Calculated properties

Calculations on a (104)-oriented Co2ScSi2 surface [I4/mmm] (treated as non-magnetic) with r2SCAN meta-GGA yield a specific surface energy of 2.09 J/m².
Calculations on a (110)-oriented ordered In0.25Al0.75N surface [P-43m] with r2SCAN meta-GGA yield a specific surface energy of 2.11 J/m².
Calculations on a (010)-oriented SnNiLi surface [Pmmn] (treated as non-magnetic) with r2SCAN meta-GGA yield a specific surface energy of 0.73 J/m².
Calculations on a (11-2)-oriented TaMg2La2Sr2SbO12 surface [P1] with r2SCAN meta-GGA yield a specific surface energy of 1.50 J/m².
With r2SCAN meta-GGA, we obtain for a (111)-oriented In3La surface [Pm-3m] a specific surface energy of 0.74 J/m².
With r2SCAN meta-GGA, we obtain for a (10-11)-oriented Ir4SiTe7 surface [R3] a specific surface energy of 0.60 J/m².
With r2SCAN meta-GGA, we obtain for a (3-2-12)-oriented GaIrRu3Ge3 surface [R3] a specific surface energy of 1.93 J/m².
Calculations on a (110)-oriented SiTeS surface [I2_12_12_1] with r²SCAN+rVV10 yield a specific surface energy of 0.58 J/m².
Calculations on a (100)-oriented GaPtSi surface [P4/nmm] with r2SCAN meta-GGA yield a specific surface energy of 1.16 J/m².
Calculations on the (10-13) surface of Sc2PbC [P63/mmc] with r2SCAN meta-GGA yield a specific surface energy of 1.41 J/m².
With r2SCAN meta-GGA, we obtain for the (111) surface of Tm3Sc2Ru2 [C2/c] a specific surface energy of 1.15 J/m².
With r2SCAN meta-GGA, we obtain for the (11-20) surface of Sc6FePd2 [P-62m] a specific surface energy of 1.22 J/m².
Calculations on the (110) surface of Li4ZnTeO6 [C2] with r2SCAN meta-GGA (remark: may be polar) yield a specific surface energy of 1.06 J/m².
With r2SCAN meta-GGA, we obtain for a (100)-oriented AlZn2Ni4Ge surface [P4/mmm] (treated as non-magnetic) a specific surface energy of 1.44 J/m².
With r²SCAN+rVV10, we obtain for the (0001) surface of Ga8Te3S5 [R3m] a specific surface energy of 0.13 J/m².
With r2SCAN meta-GGA, we obtain for a (100)-oriented BiSn12Cd6Mg6P23 surface [P1] a specific surface energy of 0.76 J/m².
Calculations on a (113)-oriented Ga3NaGe surface [P4/mmm] with r2SCAN meta-GGA (remark: perhaps lowered by a distortion) yield a specific surface energy of 0.56 J/m².
With r2SCAN meta-GGA, we obtain for a (111)-oriented Rh3Y4 surface [I-43d] a specific surface energy of 1.26 J/m².
Calculations on the (311) surface of Zr5Ge2 [C2/c] with r2SCAN meta-GGA yield a specific surface energy of 1.81 J/m².
Calculations on the (3-1-21) surface of Cu(NO3)2 [R-3] with r²SCAN+U+rVV10 (remark: perhaps lowered by a distortion) yield a specific surface energy of 0.30 J/m².
Calculations on a (10-13)-oriented GaCo3Lu2 surface [P6_3/mmc] with r2SCAN meta-GGA yield a specific surface energy of 1.71 J/m².
Calculations on a (110)-oriented CaSrBaLi4Si2N6 surface [C2] with r2SCAN meta-GGA yield a specific surface energy of 1.06 J/m².
Calculations on a (111)-oriented AgLi2Sb surface [F-43m] with r²SCAN+rVV10 (remark: may be polar) yield a specific surface energy of 0.73 J/m².
With r2SCAN meta-GGA, we obtain for a (113)-oriented Ga6CoNa surface [P4/mmm] (treated as non-magnetic) a specific surface energy of 0.88 J/m².